According to LDA, RuPbO₃ in P2₁/m (remark: doubtful) has a mh* (harmonic average over directions) of 1.720 m_e.
At the r²SCAN+D3(BJ) level, substitutional As on the Se site (AsSe) in W₃NbS₆Se₂ in Imm2 (1 of 4 replaced) shows a density of states N(E) averaged over approximately EF ± 0.4 eV of 0.402 states/eV per atom.